DFT results

cubic iridium (space group Fm-3m), cleavage fracture along a (111) sheet of He_i defects, 3.91 He per nm² or 1 per 4 primitive cells of the plane, neutral cell, cut between atomic planes 2.22 Å apart, with He on the relaxed surface after cleaving | r²SCAN (remark: the height means little) | z(He) − z(topmost host atom) 3.84 angstrom